Simulation summary

1. (100) orthorhombic AuInAsCl surface (Pmn21, No. 31), slab thickness = 6.1 Å: DFT-PBE IP 6.4 eV
2. Janus PtSSe (P3m1), sheet, 3 layers: DFT-r2SCAN (remark: doubtful) IP 5.8 eV
3. MgZnO2 (Pmc21), (010) surface, 16.8 Å film: DFT-PBEsol IP 5.2 eV
4. (11-20) rhombohedral Na2HCl surface (R-3m, No. 166), slab thickness = 5.6 Å: DFT-PBEsol IP 4.6 eV
5. KO3Cl, (010)-oriented film, ≈8 Å thick, O → Se substitution at the outermost O sites: DFT-r2SCAN IP 6.0 eV
6. (11-20) trigonal Cd2SSe surface (P3m1, No. 156), slab thickness = 4.3 Å: HSE06@PBE IP 6.7 eV
7. (11-20) trigonal AlB2P2As surface (P3m1, No. 156), slab thickness = 3.5 Å: DFT-PBE IP 5.6 eV
8. (110) tetragonal CuPN2 surface (I-42d, No. 122), slab thickness = 4.6 Å: DFT-r2SCAN IP 5.6 eV
9. (010) monoclinic AlGa5P6 surface (Cm, No. 8), slab thickness = 17.5 Å: DFT-PBE IP 5.4 eV
10. (110) orthorhombic BaSrSi4 surface (C2221, No. 20), slab thickness = 13.3 Å: DFT-r2SCAN IP 3.4 eV
11. (11-20) trigonal Al2PSb surface (P3m1, No. 156), slab thickness = 6.1 Å: DFT-PBEsol IP 5.1 eV
12. In4TeSeS2 (Pm), sheet, 1 layer: r2SCAN+D4 (remark: doubtful) IP 6.0 eV